Formula; Symmetry; Theory; Largest electro-optic tensor element rij [pm/V]; Maximum electro-optic figure of merit n³r [pm/V]; Maximum electro-optic figure of merit n³r/ε (ε along the field) [pm/V]
HIO3; No. 19; r²SCAN and r²SCAN+rVV10; 7.21; 58.1; 6.52
AgMgInF6; P42nm; r²SCAN; 0.26; 0.96; 0.17
Ba2Cu2O5; No. 33; r²SCAN; 5.98; 70.6; 6.68
Mg2CdO3; No. 9; r²SCAN; 2.69; 17.5; 2.53